First-principles data

elpasolite cesium sodium lanthanum bromide was studied in HSE, where its calculated direct gap Eg^dir equals 5.51 eV, its calculated band gap with SOC equals 5.38 eV and its calculated minimum direct band gap with spin-orbit coupling equals 5.38 eV.
yttrium rhodium germanide (Y2RhGe2) (space group P4/mbm) was studied in r²SCAN, where its formation enthalpy equals -1.0 eV per atom.